When Co2PdSn4 (space group #166) is calculated with BLYP, the V/N is 21 Å^3/atom.

We ran PBEsol on TaNiCuSi2 (space group #119) and found that its V/N is 13 Å^3/atom.